Simulation summary

compound, system, method, remark, rise of the NH3 (at 13.3 fs) [Å], rise of the NH3 (at 28.3 fs) [Å], rise of the NH3 (at 49.3 fs) [Å], rise of the NH3 (at 76.3 fs) [Å], rise of the NH3 (at 106.3 fs) [Å]
"(100) surface of TiN, initially bare, with 16.8 hydrogen atoms added per square nanometer", "recoil ejection of NH3 from the surface, NH₃ with 1 N-Ti bond to the surface given 1.636 eV of translational energy straight out along the normal, its N starting 0.49 Å under the highest atom, single run in a 0.71 nm² cell at 0 K", r²SCAN molecular dynamics, "may be off, as the trajectory didn't conserve energy well", 0.54, 1.01, 1.51, 2.01, 2.51